Computed values

At the r²SCAN level, H_O (one H on an O site) in amorphous In-Ga-Zn oxide with In:Ga:Zn = 1:3:2 (charge state 0, H bonded to Ga (1.55 Å), closest O 2.58 Å away from H) (remark: a learned potential made the glass) shows a Bader charge of H of -0.38 e. According to rev-vdW-DF2, H atom transfer from adsorbed CH3C to the Si-terminated (112) surface of tetragonal MoSi2, leaving CH2C* (remark: this method missed its lab check) has a forward barrier E_a,fwd, referenced to the adsorbed reactant of 1.30 eV. According to harmonic transition-state theory on RPBE//rev-vdW-DF2, the step in which adsorbed W(CH3)Cl5 and adsorbed H react to give adsorbed WCl5 and adsorbed CH4 on W(110) (remark: the path may rise further; the barrier may be far too high, as the path may not begin at the reactant's lowest pose; only an estimate, as no saddle converged) has a log10(k_f/s⁻¹) at 200 °C, per site at unit coverages of 13.0, a log10(k_f/s⁻¹) at 300 °C, per site at unit coverages of 13.1, a log10(k_f/s⁻¹) at 400 °C, per site at unit coverages of 13.1 and a 300 °C reverse rate constant per site at unit coverages, log10(k/s⁻¹) of -12.2. According to HSE06 on r2SCAN geometries, an O atom (bonded to 2 In and 1 Ga; 3.92 Å from the defect) at interstitial H (charge -1; as H on metal; nearest metals Zn at 1.7 Å, In at 2.0 Å, Ga at 2.4 Å, Zn at 3.0 Å and Ga at 3.1 Å) in non-crystalline InGaZnO4 formed by cooling at 3 kelvin per picosecond (remark: such values missed their lab check; a learned potential made the glass; usually not the lowest form at this charge; the sign means little, as η is near 1) has a nuclear quadrupole coupling constant C_Q of ¹⁷O of 4.88 MHz. According to r²SCAN, wz-AlN with a cation-site Y concentration of 16.7% (film orientation (0001), biaxial strain -3%, one Al40Y8N48 SQS, switching path: uniform, via layered hexagonal) (remark: not checked against measurements) has a polarization reversal barrier of 564.4 meV per formula unit and an energy of the polarization-reversed state with respect to the starting state, for a fixed dopant arrangement of 7.9 meV per formula unit. At the optB86b-vdW on r2SCAN geometries level, Al on C's site in Ti2CN (I41/amd) (an ordered alloy) (remark: not checked against measurements) shows a heat of solution of aluminum (references: bulk Al, diamond-phase carbon) of 6.06 eV. According to optB88-vdW//r2SCAN+rVV10, the reaction O-H* + Ti(NMe2)4 → O-Ti(NMe2)3* + HNMe2 (Ti(NMe2)4 = tetrakis(dimethylamido)titanium) on amorphous Al2O3 with 7.2 OH per nm² (1.11 nm² cell) (remark: not checked against measurements; one patch of a glass that a learned potential made; the slab has a lower form) has a ΔE, separated reactants → separated products, annealed surface of -2.16 eV. According to HSE06 on r2SCAN geometries, a Zn atom (bonded to 4 O; 3.87 Å from the defect) at interstitial H (charge -1; as a hydroxyl; nearest metals Zn at 2.6 Å, In at 2.7 Å, In at 2.8 Å, Zn at 2.9 Å and Zn at 2.9 Å) in amorphous indium zinc oxide with an atomic In:Zn ratio of 1:3 (remark: such values missed their lab check; a learned potential made the glass; it may ionize in a larger cell; metals trap two of the electrons, and in HSE06 such forms are almost never as stable as charge +1) has a ⁶⁷Zn quadrupole coupling constant (C_Q) of -26.7 MHz. According to HSE06, H_O in PZT 50/50 (R3m) (Wyckoff position 9b, coordinated by 1 Ti and 1 Zr at 2.05 Å on average) (remark: the carriers may be the host's own; a charge may not be stable; this method missed its lab check) has a lowest stable charge state of -1 e. According to PBEsol ΔSCF on r2SCAN+rVV10 geometries, a surface O atom (bonded to O and 3 Hf; 2.2 Å below the adsorbate-free surface's top heavy atom) beside reacted F2 (split into 2 × F (on Hf)) on clean m-HfO2(-111) (adsorbate coverage of 0.76 per nm²) (remark: its lab check passed, but had no case like this; other products may be lower; less sure, as electrons probably drifted into a level that the hole pulls down) has an O 1s core-level binding energy (CLBE, from the surface's pre-adsorption vacuum level, aligned to one measured peak) of 538.00 eV and a ΔBE(O 1s) vs. the substrate peak of 2.35 eV. At the r2SCAN+rVV10//rev-vdW-DF2 level, the reaction HCOOH* → HCO* + OH* on Ru(0001) precovered with 1.9 (EtCp) per nm² (slab cell with a surface area of 1.59 nm²) (remark: not checked against measurements; an adsorbed state may be short-lived) shows a ΔE_rxn (species adsorbed separately) of -0.49 eV. According to harmonic transition-state theory on r2SCAN+rVV10//rev-vdW-DF2, the reaction ZrCl4* + Si* → ZrCl3* + SiCl* on Si-terminated ZrSi2(021) (axes c < a < b) (remark: the same calculation in rev-vdW-DF2 missed its lab check on barriers) has a log10(k_f/s⁻¹) at 200 °C, per site at unit coverages of 5.1, a log10(k_f/s⁻¹) at 300 °C, per site at unit coverages of 6.4, a log10(k_f/s⁻¹) at 400 °C, per site at unit coverages of 7.3 and a 300 °C reverse rate constant per site at unit coverages, log10(k/s⁻¹) of 2.4.